First-principles data

When interstitial Na in 1T-HfS2 [P-3m1] is calculated with HSE06, the d_min(Na–S), q = +1 is 2.65 angstrom.